Computed values

crystal, space group, system, functional, lattice parameter a [Å], c lattice constant [Å], crystal density [g cm⁻³], mean distance to the closest neighbouring atom [Å], smallest first-neighbour distance of palladium [Å], maximum distance from Pd to its first-shell neighbors [Å]
Co1 Nb4 Pd1 Ti6, I4/mmm, under biaxial strain of +0.5% in the (110) plane, DFT (PBEsol), 4.416, 19.53, 7.188, 2.721, 2.671, 2.671